Calculated properties

We ran GGA-PBEsol on Co2 Fe2 Ni3 Pt1 (I4mm, no. 107) (remark: without LO-TO splitting) and found that its ω$_{max}$(Γ) is 276 cm⁻¹.

When Cd1 Cl1 I1 (C2/m, no. 12) is calculated with vdW-DF2, the m$_{e}$* is 0.28 m0.